Crystal & Space group & System & experiment & Functional & Result \\
\hline
WSeS & P-6m2 & - & - & r2SCAN+rVV10 & formation energy from the elements -0.75 eV per atom \\
Hg-Bi compound Hg$_{5}$Bi$_{2}$ & R-3m & - & - & r2SCAN+D4 & formation energy from the elements 0.09 eV per atom \\
MoBO3 & No. 167 & temperature: 300, mass of: Mo, mass: 69.7 & - & Boltzmann equation in r2SCAN, with Mo's mass set to 69.7 & mean fractional linewidth ⟨Γ/ω⟩ at T = 300 K from the phonon BTE (r2SCAN, one element assigned a different mass) 0.64 %; wave-like tunneling fraction of the lattice thermal conductivity at 300 K from the Boltzmann transport equation in r2SCAN with the mass of one element altered 1.54 %; four-phonon scattering fraction for heat-carrying modes at 300 K from the Boltzmann transport equation with r2SCAN and an altered atomic mass for one element 3.7 %; phonon mean free path at 50% cumulative lattice thermal conductivity at 300 K (BTE, r2SCAN, one element's mass changed) 77.5 nm \\
In$_{3}$Zn$_{2}$CdLi$_{3}$As$_{3}$P$_{3}$ & Pmm2 & - & - & r2SCAN, without spin-orbit coupling & electron band mass 0.08 mₑ \\
indium zirconium fluoride (InZrF$_{5}$) & Cmce & - & - & r²SCAN & theoretical density 4.73 g cm⁻³; E$_{compound}$ − E$_{competing}$ phases 15 meV/atom; cohesive energy E$_{c}$ 5.20 eV per atom \\
ordered In$_{0.8}$Ga$_{0.2}$N & Pna2$_{1}$ & - & - & r2SCAN+rVV10 & theoretical density 6.85 g cm⁻³; E$_{compound}$ − E$_{competing}$ phases 12 meV/atom; cohesive energy E$_{c}$ 4.01 eV per atom \\
Be$_{2}$ZnSe$_{2}$S & Imm2 & - & - & G0W0 with spin-orbit coupling & calculated VBM–CBM gap 4.25 eV \\
Mn3As & Cmcm & double counting: fixed, bands: r2scan, kelvin: 600 & - & r2SCAN+DMFT at 600 K with a fixed double counting, paramagnetic, with an assumed rate for phonons & dc resistivity ρ at T = 600 K (DMFT) 232 μΩ-cm; paramagnetic-state thermoelectric power at 600 K from dynamical mean-field theory -8 μV K⁻¹ \\
erbium bismuth oxide (ErBiO$_{4}$) & P2/c & - & - & r²SCAN & shear elastic modulus 37 GPa; E-modulus 103 GPa \\
NaInSe2 & R-3m & - & - & r2SCAN+rVV10 & formation energy from the elements -1.01 eV per atom \\
zinc cobalt manganese nitride (Zn$_{2}$CoMn$_{9}$N$_{12}$) & Fmmm & - & - & r²SCAN & V/N 9.1 Å³/atom \\
Sc$_{2}$PS & R-3m & - & - & r²SCAN & formation energy from the elements -1.97 eV per atom \\
MgCdSb4 & P21 & - & - & r2SCAN+rVV10 & V/N 35.5 Å³/atom \\
Sc$_{5}$As$_{4}$Se & I4/m & - & - & r²SCAN & incompressibility 92 GPa \\
Zn$_{3}$Ag$_{6}$Si$_{5}$Te$_{12}$ & R3 & - & - & MPB, on r2SCAN with the gap of HSE06 & minimum waveguide pitch (two guides, λ = 1550 nm) 1108 nm \\
ordered LiIn$_{0.5}$Al$_{0.5}$ & R-3m & - & - & r²SCAN & formation energy from the elements -0.26 eV per atom \\
ordered Sr$_{2}$AlTa$_{0.375}$Nb$_{0.625}$O$_{6}$ & P4/mmm & - & - & HSE & V/N 11.7 Å³/atom \\
copper molybdenum oxide (Cu$_{3}$MoO$_{6}$) & Pa-3 & - & - & r²SCAN & shear elastic modulus 55 GPa; E-modulus 145 GPa \\
zirconium tin telluride (ZrSnTe$_{3}$) & Fddd & (111) face & - & r²SCAN & E$_{surf}$ 0.17 J m-2 \\
niobium selenide (NbSe$_{2}$) & R-3m & - & - & r2SCAN+D4 & shear elastic modulus 20 GPa; E-modulus 51 GPa \\
aluminum niobium oxide (AlNb$_{3}$O$_{6}$) & P6$_{3}$22 & - & - & r2SCANh & ε$_{inf}$ 8.61; frequency of the lowest Γ-point optical mode 94 cm^-1; highest phonon frequency at Γ with the non-analytical term correction 765 cm^-1 \\
bismuth oxide (Bi$_{2}$O$_{3}$) & Pccn & - & Bi2O3 (α, monoclinic, P21/c): band gap 2.8 eV & HSE & calculated VBM–CBM gap 3.19 eV \\
NaLi3CuAgSb2 & Pmm2 & - & - & Meep, on r2SCAN+rVV10 with the gap of HSE06 & wire-grid polarizer extinction ratio at 365 nm 52.4 dB; WGP transmittance at 365 nm 58 % \\
Nb$_{3}$SI$_{7}$ & C2/m & - & - & r2SCAN+D4 & net spin moment 0.00 μ_B/atom \\